Computed values

| Formula | Symmetry | System | Method | Remark | Defect formation energy [eV] |
|---|---|---|---|---|---|
| rhombohedral Pb₄SSeTe₂ | R3̄m, no. 166 | neutral selenium vacancy, 32-atom cell, from the pure elements | optB88-vdW | doubtful: it includes the strain energy of another functional's geometry | 2.36 |
| monoclinic Bi₃PS₃ | P2₁/m, no. 11 | neutral bismuth antisite on the phosphorus site, 28-atom cell, from the pure elements | GGA-PBEsol | - | 0.83 |
| AgCu2 | I4/mmm | neutral Ag-on-Cu antisite, 27-atom cell, Cu-rich | GGA-PBEsol | - | -0.10 |
| tetragonal MgInAl | I4mm, no. 107 | neutral indium antisite on the magnesium site, 27-atom cell, from the pure elements | PET-OMAD-S (machine-learned potential) | - | 0.16 |
| Zr3Ta2AlC2 | P3m1 | neutral Ta vacancy (site 1 of 2), 32-atom cell, from the pure elements | TM | doubtful: it includes the strain energy of another functional's geometry | 3.89 |
| rhombohedral BaRhPt₂Ga₄ | R3̄m, no. 166 | neutral gallium vacancy (13-fold site), 32-atom cell, from the pure elements | HSE06 hybrid DFT | doubtful: it includes the strain energy of another functional's geometry | 1.55 |
| tetragonal Ca₃La₅ | P4/mmm, no. 123 | neutral lanthanum vacancy (site 1 of 3), 32-atom cell, La-rich | WC | doubtful: it includes the strain energy of another functional's geometry | 1.97 |
| tetragonal Zr₂RuPt₃Si₄ | P4̄m2, no. 115 | neutral platinum vacancy (5-fold site), 30-atom cell, from the pure elements | r²SCAN+D3(BJ)-ATM | - | 3.41 |
| Hf3S2Se2Te2 | C2 | neutral Hf vacancy (site 1 of 3), 27-atom cell, from the pure elements | r²SCAN+D3(BJ) | doubtful: the cell, or its vacuum, may be too small for this result | 6.37 |
| monoclinic Ga₈As₇Sb | Pm, no. 6 | neutral gallium vacancy (site 2 of 8), 32-atom cell, from the pure elements | MACE-MPA-0 (machine-learned potential) | - | 1.93 |
| hexagonal Sc₄GaC₂Sb | P6̄m2, no. 187 | neutral antimony vacancy, 32-atom cell, from the pure elements | DFT-LDA | doubtful: it includes the strain energy of another functional's geometry | 1.78 |
| monoclinic PbGeP₂O₈ | C2/c, no. 15 | neutral phosphorus antisite on the germanium site, 48-atom cell, from the pure elements | DFT-LDA | doubtful: it includes the strain energy of another functional's geometry | 1.74 |
| In3Al5N7P | P3m1 | neutral Al vacancy (site 5 of 5), 48-atom cell, from the pure elements | r2SCAN meta-GGA | - | 0.70 |
| tetragonal Hf₃Si₂ | P4/mbm, no. 127 | neutral hafnium vacancy (6-fold site), 30-atom cell, Hf-rich | optB88-vdW | doubtful: it includes the strain energy of another functional's geometry | 3.81 |
| tetragonal TiNbMoGa | P4mm, no. 99 | neutral niobium antisite on the titanium site, 32-atom cell, from the pure elements | HSE06 hybrid DFT | doubtful: it includes the strain energy of another functional's geometry | 0.42 |
| BaPbOsO6 | P312 | neutral Pb interstitial, 27-atom cell, from the pure elements | HSE06 hybrid DFT | - | -0.98 |